compound, symmetry, method, volume [Å³/atom]
ZrAu3, Pmmn, DFT-PBEsol, 17.8